First-principles data

| formula | symmetry | theory | result |
|---|---|---|---|
| La₄Al₆O₁₅ | No. 15 | r²SCAN | hole mass (at 7° from [10−1]) 7.5 m_e; hole mass (at 20° from [101]) 13 m_e |
| Sr₂CuSbP | No. 36 | r2SCAN+rVV10 | unscreened plasma energy of free electrons 2.62 eV; least unscreened plasma energy over polarisations 0.41 eV; lowest plasmon 12.74 eV; sunlight absorbed by an opaque piece 65 %; daylight through a 10 nm film 49 %; width of hyperbolic range 0.77 eV |
| C26H36Cd2N2S6 | P-1 | r2SCAN+rVV10 | bulk modulus 12 GPa |
| MgPd₆Au₈ | No. 148 | r²SCAN | absorption of a small sphere in water (400 to 700 nm) 17 μm²/μm³; absorption of a small sphere in water (700 to 1350 nm) 5.7 μm²/μm³ |
| RhCuZn₂ | No. 225 | r²SCAN | energy of formation -0.3 eV/atom |
| Ca₂ZrPt₄Ga₃ | No. 115 | r²SCAN | shear modulus 34.0 GPa; Young's modulus 93.1 GPa; Poisson ratio 0.37; density 9.95 g/cm³; hydrostatic bulk modulus 116 GPa; universal anisotropy index 1.0 |
| Nb₂Rh₃Ir₃ | No. 47 | r²SCAN | mean Bader charge (Nb) 1.60 e; mean Bader charge (Rh) -0.37 e; mean Bader charge (Ir) -0.69 e |
| CaTi₂Rh₃ | No. 123 | r²SCAN | states at the Fermi level per eV per atom of its element (Ca 3d) 0.41; states at the Fermi level per eV per atom of its element (Ti 3d) 0.75; states at the Fermi level per eV per atom of its element (Rh 4d) 0.40 |
| BaPdPtAu₃ | No. 187 | r²SCAN | mean Bader charge (Ba) 1.38 e; mean Bader charge (Pd) -0.15 e; mean Bader charge (Pt) -0.45 e; mean Bader charge (Au) -0.26 e |
| Zn₁₆Al₁₃ | No. 217 | r²SCAN | colour CIELAB (L*) 95; colour CIELAB (a*) 0.00; colour CIELAB (b*) 0.00; colour CIELAB (C*) 1 |
| K₄SnAs₂F₁₄ | No. 2 | HSE06 | calculated band gap 6.4 eV |
| SrCuAgSi₂ | No. 119 | r²SCAN | quadrupole coupling size (Cu) 1.96 MHz; highest NQR line (Cu) 0.981 MHz; field gradient Vzz (Ag) -0.69 ×10²¹ V/m²; field gradient's asymmetry (Ag) 0.00; field gradient Vzz (Si) 0.63 ×10²¹ V/m²; field gradient's asymmetry (Si) 0.36 |
| C₉H₁₅NO₂ | No. 1 | r2SCAN+rVV10 | hole mass (at 27° from the normal to the bc plane) 4.3 m_e; hole mass (at 2° from [10−1]) 22 m_e |
| Fr₄Ag₃Cl₁₀ | No. 139 | r2SCAN+rVV10 | states at Fermi level with spin-orbit coupling 0.28 per eV per atom |
| DyPtGe₂ | No. 71 | r²SCAN | states at Fermi level with spin-orbit coupling 0.26 per eV per atom |
| C₈H₂₄O₁₂Si₈ | No. 148 | r2SCAN+rVV10 | mean Bader basin volume (H) 7.5 Å³; mean Bader basin volume (Si) 3.1 Å³; mean Bader basin volume (C) 14.7 Å³; mean Bader basin volume (O) 18.4 Å³ |